Crystal	Space group	Case	Functional	Remark	Calculated smallest direct gap [eV]	measured
MgCd₇SSe₇	P3m1, No. 156	-1.5% biaxial strain in the (0001) plane	PBEsol	-	0.634	-
Rb₂KAu₃Bi₂	R3̄m, No. 166	at 2 GPa	DD-r2SCANH+SOC	-	1.367	-
Mg₃Te₂Se	Immm, No. 71	-	PBEsol	-	0.474	-
Mg₃Zn₃S₄Te₂	P3m1, No. 156	-	r2SCAN	-	0.677	-
ZnO	Pm-3n	-	r2SCAN	-	1.379	ZnO (adamantine, P63mc): band gap 3.3 eV (300 K)
CdHgZn₂Te₄	P4̄2m, No. 111	-	r2SCAN	-	0.846	-
K₂PbBr₄	C2/m, No. 12	-	optPBE-vdW	doubtful: it relaxed to a cell whose proportions differ from the given one's by over 8%	3.028	-
InB₃N₃P	R3m, No. 160	-	evGW@r2SCAN	-	1.496	-
InAlP₂	R3m, No. 160	+1% biaxial strain in the (11-20) plane	M11	-	6.861	Al0.5In0.5P (alloy, F-43m): smallest direct gap 2.61 eV (film, 6e+17 carriers per cm³, p-type cladding layer in laser structure, photoreflectance)
Mg₂Zn₂SeTe₃	Cm, No. 8	-	HSE06	-	2.221	-
Ge3S2Se4	P-3m1	-	HSE06	doubtful	0.965	-
zinc-blende ZnSe	F-43m	+3.38% shear strain between [110] and [001]	HSE06	-	2.322	ZnSe (F-43m): band gap 2.7 eV (p-type)
akimotoite (magnesium metasilicate)	R3̄, No. 148	+6.75% shear strain between [11-20] and [0001]	DD-RSH-CAM	-	10.43	unstrained MgSiO3 (enstatite, Pbca): band gap 8.8 eV (300 K, normal-incidence specular reflectance)
wurtsalt ZnZrN₂	-	at 5 GPa	WC	-	2.658	-
scheelite-type lutetium arsenate	-	on the lattice of LuVO4	HSE06	-	5.787	-
Na3As-type potassium arsenide	-	-	HSE06	-	0.717	-